Simulation summary

HSE06 hybrid DFT run on an O vacancy with 2 N in place of 2 O beside it near the interface of Al2O3 on Si(001), 0.2 Å into the amorphous Al2O3 from interface 1, the upper (001) face of Si against Al2O3 (remark: one site in one model; its rebonding leaves an atom further out short of a bond; this method missed its lab check) finished: a_iso (29Si, atom with the most spin, q = -1) = -265.0 MHz
HSE06 hybrid DFT run on a Si vacancy with added H near the interface of Si2N2O on Si(001), 3.5 Å into the Si from interface 1 (remark: one site in one model; a broken-symmetry spin state; this method missed its lab check) finished: a_iso (29Si, atom with the most spin, q = 0) = -236.7 MHz